Simulation summary

## Σ3 (112)[1-10] symmetric tilt grain boundary in rock-salt MgO
DFT-r2SCAN results
d_min(Mg-Mg): 2.70 Å
shortest magnesium-oxygen distance: 1.99 Å
d_min(O-O): 2.70 Å